Simulation summary

| crystal | space group | theory | density of states within about 0.2 eV of the Fermi energy [states/eV per atom] | average Fermi velocity [10⁵ m/s] |
|---|---|---|---|---|
| ZrPd2Au | I4/mmm | AM05 | 0.326 | 5.891 |